Simulation summary

compound	symmetry	case	lab value	functional	remark	result
gamma-caesium lead bromide	-	-	-	DFT-PBE	-	computed lowest direct bandgap 2.970 eV
trigonal Bi<sub>3</sub>Te<sub>2</sub>Se	No. 156	chlorine incorporated on the selenium sublattice (ClSe) (site 1 of 2), 1 in 6	-	hybrid DFT (HSE06)	-	computed widest band gap in the vicinity of the Fermi level 0.434 eV; computed HOMO-LUMO gap 0.000 eV
B3 zinc monoxide	-	-	band gap 3.27 eV (zinc blende)	HSE06@PBE	-	computed widest band gap in the vicinity of the Fermi level 2.350 eV; computed HOMO-LUMO gap 2.350 eV
Al5In3N4P4	Cm	-	-	PBE+D3(BJ)	doubtful: it includes the strain energy of another functional's geometry	formation enthalpy -0.44 eV per atom
zircon lutetium vanadate	-	(110) surface, 10.0 Å film	-	hybrid DFT (HSE06)	-	electron affinity χ 4.44 eV
tetragonal Nb<sub>2</sub>Co<sub>2</sub>SnPb	No. 115	-	-	DFT-PBEsol	-	average volume per atom 17.4 Å³/atom
CuPt-type In<sub>0.5</sub>Al<sub>0.5</sub>P	-	-	In0.5Al0.5P (alloy, F-43m): smallest direct gap 2.61 eV (film, 6e+17 carriers per cm³, p-type cladding layer in laser structure, photoreflectance)	GW (G0W0 from PBE)	-	computed electronic band gap 2.00 eV
orthorhombic cesium monosilicide (CsSi)	No. 63	neutral cesium vacancy (VCs), 36-atom cell	-	DFT-PBEsol	doubtful	DOS near E<sub>F</sub> (about ±0.4 eV) 0.520 states/eV per atom
tetragonal ordered Hf<sub>0.5</sub>Zr<sub>0.5</sub>O<sub>2</sub>	No. 115	neutral zirconium vacancy (VZr), 24-atom cell	-	DFT-PBEsol	-	mean outward displacement of first-shell atoms from the defect site 0.057 angstrom; largest displacement of a host atom 0.291 angstrom
In2Ga2As3P	Fmm2	neutral Ga-on-In antisite, under -1% of biaxial strain in the (010) plane ({100} on the underlying tetragonal axes), 32-atom cell	-	HSE06@PBE	-	computed widest band gap in the vicinity of the Fermi level 0.806 eV; computed HOMO-LUMO gap 0.806 eV
zincblende aluminum monophosphide	No. 216	(110) surface, 11.6 Å film	bulk AlP (zinc blende, F-43m): band gap 2.43 eV (298 K)	r²SCAN0	-	computed electronic band gap 2.81 eV
trigonal Ag<sub>2</sub>CuAl	No. 156	(11-20) surface, 5.7 Å film	-	DFT-PBEsol	-	surface formation energy 1.26 J/m2
HfZrSe3S3	Pm	As substituting for S (site 3 of 3), 1 in 12	-	PBE+D3(BJ)	-	a-axis lattice constant 5.221 angstrom; length of lattice vector b 3.613 angstrom; cell parameter along the c axis 9.140 angstrom; mean distance between the dopant and its 4 nearest neighbours 2.843 angstrom; atomic volume change ΔΩ/Ω<sub>0</sub> -0.865 %
rhombohedral HfPbSi<sub>4</sub>N<sub>8</sub>	No. 160	-	-	GFN1-xTB (tight binding)	-	compression modulus 166 GPa
hexagonal TaMoS<sub>2</sub>Te<sub>2</sub>	No. 187	antimony incorporated on the tantalum sublattice (SbTa), 1 in 4	-	PBE+D3(BJ)	-	a-axis lattice constant 3.307 angstrom; cell parameter along the c axis 13.78 angstrom; mean distance between the dopant and its 6 nearest neighbours 2.994 angstrom; atomic volume change ΔΩ/Ω<sub>0</sub> 4.672 %
tetragonal GaNO<sub>4</sub>	No. 82	(100) surface, 9.1 Å film	-	DFT (LDA)	doubtful: it includes the strain energy of another functional's geometry	surface formation energy -0.26 J/m2